Computed values

When valence-band holes in monoclinic LuYO2(O2) [Cm] is calculated with HSE06 + SOC, the Seebeck coefficient α for a doping density of 1e+18/cm³ at 300 K is 661 μV/K, the Seebeck coefficient α for a doping density of 1e+19/cm³ at 300 K is 463 μV/K, the Seebeck coefficient α for a doping density of 1e+20/cm³ at 300 K is 268 μV/K and the Seebeck coefficient α for a doping density of 1e+21/cm³ at 300 K is 116 μV/K.
When valence-band holes in trigonal SrNiTeO6 [P312] is calculated with HSE06 + SOC (remark: The holes are so heavy that they may hop rather than move in bands, which the calculation assumes), the Seebeck coefficient α for a doping density of 1e+18/cm³ at 300 K is 782 μV/K, the Seebeck coefficient α for a doping density of 1e+19/cm³ at 300 K is 584 μV/K, the Seebeck coefficient α for a doping density of 1e+20/cm³ at 300 K is 387 μV/K and the Seebeck coefficient α for a doping density of 1e+21/cm³ at 300 K is 200 μV/K.
We ran HSE06 + SOC on holes in Ca2Ni3O8 [C2/m] and found that its Seebeck coefficient α for a doping density of 1e+18/cm³ at 300 K is 679 μV/K, its Seebeck coefficient α for a doping density of 1e+19/cm³ at 300 K is 481 μV/K, its Seebeck coefficient α for a doping density of 1e+20/cm³ at 300 K is 284 μV/K and its Seebeck coefficient α for a doping density of 1e+21/cm³ at 300 K is 95 μV/K.
When n-type carriers in tetragonal potassium hexafluoroantimonate [P4_2/mcm] is calculated with HSE06 + SOC, the Seebeck coefficient α for a doping density of 1e+21/cm³ at 300 K is -26 μV/K.
We ran HSE06 + SOC on n-type carriers in tetragonal TiFe4Si3 [P4/mmm] and found that its Seebeck coefficient α for a doping density of 1e+18/cm³ at 300 K is -696 μV/K, its Seebeck coefficient α for a doping density of 1e+19/cm³ at 300 K is -499 μV/K, its Seebeck coefficient α for a doping density of 1e+20/cm³ at 300 K is -315 μV/K and its Seebeck coefficient α for a doping density of 1e+21/cm³ at 300 K is -175 μV/K.
When valence-band holes in tetragonal BaCu2S2 is calculated with HSE06 + SOC, the Seebeck coefficient α for a doping density of 1e+18/cm³ at 300 K is 637 μV/K, the Seebeck coefficient α for a doping density of 1e+19/cm³ at 300 K is 440 μV/K, the Seebeck coefficient α for a doping density of 1e+20/cm³ at 300 K is 259 μV/K and the Seebeck coefficient α for a doping density of 1e+21/cm³ at 300 K is 117 μV/K.
We ran HSE06 + SOC on n-type carriers in rhombohedral ordered GeTe0.5Se0.5 [R-3m] and found that its Seebeck coefficient α for a doping density of 1e+18/cm³ at 300 K is -405 μV/K, its Seebeck coefficient α for a doping density of 1e+19/cm³ at 300 K is -238 μV/K, its Seebeck coefficient α for a doping density of 1e+20/cm³ at 300 K is -142 μV/K and its Seebeck coefficient α for a doping density of 1e+21/cm³ at 300 K is -82 μV/K.
We ran r2SCAN + SOC on n-type carriers in orthorhombic strontium tellurate (SrTeO4) [Pbcn] and found that its Seebeck coefficient α for a doping density of 1e+21/cm³ at 300 K is -17 μV/K.
We ran HSE06 + SOC on n-type carriers in margarite-2M1 (CaAl4Si2O10(OH)2) and found that its Seebeck coefficient α for a doping density of 1e+18/cm³ at 300 K is -386 μV/K, its Seebeck coefficient α for a doping density of 1e+19/cm³ at 300 K is -198 μV/K and its Seebeck coefficient α for a doping density of 1e+20/cm³ at 300 K is -59 μV/K.
We ran HSE06 + SOC on n-type carriers in orthorhombic BaTeSe [Imm2] and found that its Seebeck coefficient α for a doping density of 1e+21/cm³ at 300 K is -1 μV/K.
We ran HSE06 + SOC on electrons in Ba2Sr2Bi2S [I4/mmm] and found that its Seebeck coefficient α for a doping density of 1e+18/cm³ at 300 K is -335 μV/K, its Seebeck coefficient α for a doping density of 1e+19/cm³ at 300 K is -156 μV/K and its Seebeck coefficient α for a doping density of 1e+20/cm³ at 300 K is -53 μV/K.
We ran HSE06 + SOC on valence-band holes in cubic Ca3Pb [Pm-3m] and found that its Seebeck coefficient α for a doping density of 1e+18/cm³ at 300 K is -19 μV/K, its Seebeck coefficient α for a doping density of 1e+19/cm³ at 300 K is -18 μV/K, its Seebeck coefficient α for a doping density of 1e+20/cm³ at 300 K is -7 μV/K and its Seebeck coefficient α for a doping density of 1e+21/cm³ at 300 K is 34 μV/K.
When electrons in Zn7P10 [Fdd2] is calculated with r2SCAN + SOC, the Seebeck coefficient α for a doping density of 1e+21/cm³ at 300 K is -43 μV/K.
We ran HSE06 on holes in Ga7Te10 [R32] and found that its Seebeck coefficient α for a doping density of 1e+21/cm³ at 300 K is 4 μV/K.
We ran r2SCAN + SOC on electrons in AgC2N3 [P3121] and found that its Seebeck coefficient α for a doping density of 1e+18/cm³ at 300 K is -517 μV/K, its Seebeck coefficient α for a doping density of 1e+19/cm³ at 300 K is -320 μV/K, its Seebeck coefficient α for a doping density of 1e+20/cm³ at 300 K is -137 μV/K and its Seebeck coefficient α for a doping density of 1e+21/cm³ at 300 K is -25 μV/K.
When n-type carriers in trigonal ordered MgTe0.8Se0.2 [P3m1] is calculated with r2SCAN + SOC, the Seebeck coefficient α for a doping density of 1e+18/cm³ at 300 K is -343 μV/K, the Seebeck coefficient α for a doping density of 1e+19/cm³ at 300 K is -149 μV/K and the Seebeck coefficient α for a doping density of 1e+20/cm³ at 300 K is -22 μV/K.
We ran r2SCAN + SOC on n-type carriers in monoclinic Ca4SiN4 [P2_1/c] and found that its Seebeck coefficient α for a doping density of 1e+21/cm³ at 300 K is -20 μV/K.
We ran HSE06 + SOC on valence-band holes in tetragonal CaAg2O4 [I4_1/a] and found that its Seebeck coefficient α for a doping density of 1e+18/cm³ at 300 K is 777 μV/K, its Seebeck coefficient α for a doping density of 1e+19/cm³ at 300 K is 578 μV/K, its Seebeck coefficient α for a doping density of 1e+20/cm³ at 300 K is 380 μV/K and its Seebeck coefficient α for a doping density of 1e+21/cm³ at 300 K is 182 μV/K.
When valence-band holes in monoclinic Ta2NiSe7 [C2/m] is calculated with HSE06 + SOC, the Seebeck coefficient α for a doping density of 1e+18/cm³ at 300 K is -6 μV/K, the Seebeck coefficient α for a doping density of 1e+19/cm³ at 300 K is -6 μV/K, the Seebeck coefficient α for a doping density of 1e+20/cm³ at 300 K is -4 μV/K and the Seebeck coefficient α for a doping density of 1e+21/cm³ at 300 K is 27 μV/K.
When n-type carriers in hexagonal ordered W0.75Mo0.25S2 [P-6m2] is calculated with r2SCAN + SOC (remark: The undoped crystal's own electrons and holes change the coefficient by 10 μV/K or more up to 10¹⁸ per cm³ at 900 K, and the second set's often at heavier doping and lower temperature too. Those values hang on the gap, and on giving electrons and holes the same relaxation time. r2SCAN usually makes a gap too narrow. HSE06 gives these bands a gap of 1.29 eV), the Seebeck coefficient α for a doping density of 1e+21/cm³ at 300 K is -55 μV/K.
We ran r2SCAN + SOC on holes in BaSi2O5 [C2/c] (remark: The holes are so heavy that they may hop rather than move in bands, which the calculation assumes) and found that its Seebeck coefficient α for a doping density of 1e+21/cm³ at 300 K is 115 μV/K.
We ran r2SCAN + SOC on n-type carriers in monoclinic InTe2Se [P2_1/m] (remark: The undoped crystal's own electrons and holes change the coefficient by 10 μV/K or more up to 10²¹ per cm³ at 300 K, up to 10²¹ at 600 K and up to 10²¹ at 900 K, and the second set's often at heavier doping and lower temperature too. Those values, of which some even have their sign reversed, hang on the overlap, and on giving electrons and holes the same relaxation time. r2SCAN can close a real gap) and found that its Seebeck coefficient α for a doping density of 1e+21/cm³ at 300 K is 1 μV/K.
When valence-band holes in rhombohedral Ba3LaScS6 [R-3c] is calculated with r2SCAN + SOC, the Seebeck coefficient α for a doping density of 1e+21/cm³ at 300 K is 123 μV/K.
We ran HSE06 + SOC on valence-band holes in cubic YbPo [Fm-3m] and found that its Seebeck coefficient α for a doping density of 1e+18/cm³ at 300 K is 370 μV/K, its Seebeck coefficient α for a doping density of 1e+19/cm³ at 300 K is 183 μV/K and its Seebeck coefficient α for a doping density of 1e+20/cm³ at 300 K is 56 μV/K.